Crystal, Space group, Theory, Result
monoclinic AlTe, #12, r²SCAN+rVV10, stiffness matrix element C46 7.8 GPa
triclinic Sr2MnAlS5, #1, r2SCAN meta-GGA, stiffness matrix element C45 0.0 GPa; stiffness matrix element C46 2.7 GPa; stiffness matrix element C56 0.0 GPa
tetragonal Ti2RuRh9, #123, r2SCAN meta-GGA, stiffness matrix element C11 419 GPa; stiffness matrix element C12 193 GPa; stiffness matrix element C13 188 GPa; stiffness matrix element C33 414 GPa; stiffness matrix element C44 188 GPa; stiffness matrix element C66 189 GPa
cubic Ba2Sr6PdAu, #225, r2SCAN meta-GGA, stiffness matrix element C11 35.4 GPa; stiffness matrix element C12 10.5 GPa; stiffness matrix element C44 9.9 GPa
monoclinic Zr4Ta2C5, #12, r2SCAN meta-GGA, stiffness matrix element C11 409 GPa; stiffness matrix element C12 105 GPa; stiffness matrix element C13 131 GPa; stiffness matrix element C22 452 GPa; stiffness matrix element C23 125 GPa; stiffness matrix element C33 414 GPa
monoclinic RbICl6, #15, r²SCAN+rVV10, stiffness matrix element C11 29.9 GPa; stiffness matrix element C12 8.4 GPa; stiffness matrix element C13 9.4 GPa; stiffness matrix element C22 24.0 GPa; stiffness matrix element C23 8.8 GPa; stiffness matrix element C33 31.1 GPa
monoclinic Ba3Zn4Ga2, #12, r2SCAN meta-GGA, stiffness matrix element C11 43.5 GPa; stiffness matrix element C12 25.1 GPa; stiffness matrix element C13 24.3 GPa; stiffness matrix element C22 56.3 GPa; stiffness matrix element C23 29.1 GPa; stiffness matrix element C33 52.2 GPa
monoclinic FeTi(PO4)2, #11, r²SCAN+U, stiffness matrix element C11 123 GPa; stiffness matrix element C12 2.0 GPa; stiffness matrix element C13 54.0 GPa; stiffness matrix element C22 128 GPa; stiffness matrix element C23 1.4 GPa; stiffness matrix element C33 146 GPa
Pt2B, P21/c, r2SCAN meta-GGA, stiffness matrix element C44 12.6 GPa; stiffness matrix element C55 44.9 GPa; stiffness matrix element C66 20.2 GPa; stiffness matrix element C15 30.6 GPa; stiffness matrix element C25 -7.8 GPa; stiffness matrix element C35 -44.7 GPa
tetragonal Ba8P5Se, #82, r²SCAN+rVV10, stiffness matrix element C11 71.3 GPa; stiffness matrix element C12 19.3 GPa; stiffness matrix element C13 19.6 GPa; stiffness matrix element C33 72.2 GPa; stiffness matrix element C44 14.4 GPa; stiffness matrix element C66 15.1 GPa
tetragonal GdFe2Si2, #139, r2SCAN meta-GGA, stiffness matrix element C11 193 GPa; stiffness matrix element C12 101 GPa; stiffness matrix element C13 78.7 GPa; stiffness matrix element C33 234 GPa; stiffness matrix element C44 82.4 GPa; stiffness matrix element C66 101 GPa
MgV4O8F4, P1, r²SCAN+U, stiffness matrix element C24 17.3 GPa; stiffness matrix element C25 17.9 GPa; stiffness matrix element C26 6.2 GPa; stiffness matrix element C34 15.3 GPa; stiffness matrix element C35 12.6 GPa; stiffness matrix element C36 -5.2 GPa
rhombohedral Y8Si3Te4Se, #166, r²SCAN+rVV10, stiffness matrix element C11 126 GPa; stiffness matrix element C12 33.7 GPa; stiffness matrix element C13 46.7 GPa; stiffness matrix element C33 113 GPa; stiffness matrix element C44 57.5 GPa; stiffness matrix element C14 -18.6 GPa
C6H7Cl2N, P-1, r²SCAN+rVV10, stiffness matrix element C44 16.2 GPa; stiffness matrix element C55 5.6 GPa; stiffness matrix element C66 7.2 GPa; stiffness matrix element C14 -3.4 GPa; stiffness matrix element C15 -1.1 GPa; stiffness matrix element C16 0.4 GPa
SeS2, P1, r²SCAN+rVV10, stiffness matrix element C11 11.7 GPa; stiffness matrix element C12 9.8 GPa; stiffness matrix element C13 5.9 GPa; stiffness matrix element C22 20.2 GPa; stiffness matrix element C23 5.6 GPa; stiffness matrix element C33 23.0 GPa
Mg2Rh5SiB2, P4/mbm, r2SCAN meta-GGA, stiffness matrix element C11 356 GPa; stiffness matrix element C12 164 GPa; stiffness matrix element C13 123 GPa; stiffness matrix element C33 441 GPa; stiffness matrix element C44 92.9 GPa; stiffness matrix element C66 111 GPa
orthorhombic V2Ru5As, #55, r2SCAN meta-GGA, stiffness matrix element C11 469 GPa; stiffness matrix element C12 133 GPa; stiffness matrix element C13 203 GPa; stiffness matrix element C22 410 GPa; stiffness matrix element C23 275 GPa; stiffness matrix element C33 370 GPa
tetragonal Sc5Si2Sb, #140, r2SCAN meta-GGA, stiffness matrix element C11 167 GPa; stiffness matrix element C12 30.9 GPa; stiffness matrix element C13 64.8 GPa; stiffness matrix element C33 118 GPa; stiffness matrix element C44 61.0 GPa; stiffness matrix element C66 46.8 GPa
monoclinic LaMnAl11, #12, r2SCAN meta-GGA, stiffness matrix element C11 149 GPa; stiffness matrix element C12 47.2 GPa; stiffness matrix element C13 57.2 GPa; stiffness matrix element C22 159 GPa; stiffness matrix element C23 59.5 GPa; stiffness matrix element C33 113 GPa
tetragonal La2RhPdP2O2, #115, r2SCAN meta-GGA, stiffness matrix element C11 195 GPa; stiffness matrix element C12 62.5 GPa; stiffness matrix element C13 72.5 GPa; stiffness matrix element C33 121 GPa; stiffness matrix element C44 36.6 GPa; stiffness matrix element C66 48.0 GPa
monoclinic PdSbSe4, #12, r²SCAN+rVV10, stiffness matrix element C44 27.8 GPa; stiffness matrix element C55 9.2 GPa; stiffness matrix element C66 4.9 GPa; stiffness matrix element C15 -1.2 GPa; stiffness matrix element C25 2.6 GPa; stiffness matrix element C35 -12.2 GPa
ZnNi9O10, P-1, r²SCAN+U, stiffness matrix element C24 9.2 GPa; stiffness matrix element C25 -9.8 GPa; stiffness matrix element C26 -11.3 GPa; stiffness matrix element C34 -6.2 GPa; stiffness matrix element C35 16.9 GPa; stiffness matrix element C36 -2.8 GPa
orthorhombic Sc3Co2Ga9, #71, r2SCAN meta-GGA, stiffness matrix element C44 78.1 GPa; stiffness matrix element C55 79.0 GPa; stiffness matrix element C66 72.8 GPa
CrPd6Bi, P4/mmm, r2SCAN meta-GGA, stiffness matrix element C11 197 GPa; stiffness matrix element C12 136 GPa; stiffness matrix element C13 133 GPa; stiffness matrix element C33 192 GPa; stiffness matrix element C44 62.5 GPa; stiffness matrix element C66 61.3 GPa